| Crystal | Space group | Case | observed | Functional | Remark | Result |
|---|---|---|---|---|---|---|
| H6 Ru1 Sr2(110) slab | Fm3̄m, No. 225 | 10.6 Å thick film | - | SevenNet-l3i5 (machine-learned potential) | - | surface energy 0.4 J m⁻² |
| Al3 Pd1 Zr2 | P6₃/mmc, No. 194 | Au on the Pd site, 1 of 6 replaced | - | WC | doubtful: it includes the strain energy of another functional's geometry | energy of substitution 0.3 eV |
| Co1 Ge2 Ir1 La1(100) slab | I4̄m2, No. 119 | 4.1 Å thick film | - | DFT-r2SCAN | - | calculated energy band gap 0.0 eV |
| RbSb | P212121 | - | band gap = 0.88 eV | HISS | - | calculated energy band gap 1.2 eV |
| Cd1 O3 Sn1 Zn1 | P2₁/m, No. 11 | - | - | DFT-HSE06 | - | minimum nearest-neighbour distance 1.973 Å |
| GaAlNAs | P2221 | neutral Al vacancy, 32-atom cell, from the pure elements | - | DFT-r2SCAN | - | E_form 2.6 eV |
| Si3 Y4 | I4̄3d, No. 220 | neutral Y vacancy, 28-atom supercell, Si-rich conditions | - | DFT-PBEsol | - | E_form 2.5 eV |
| P3 Se1 Y4 | I4/mmm, No. 139 | Hf on the Y site (next to 5 P and 1 Se), 1 of 16 replaced | - | DFT-PBEsol | - | electronic DOS in a window of about ±0.4 eV centered on the Fermi energy 0.249 states/eV per atom |